DFT results

Crystal	Symmetry	Theory	Transverse speed of sound in a polycrystal [km/s]	Elastic Debye temperature [K]
Al2CuRh	P4/mmm	r2SCAN	3.108	439.9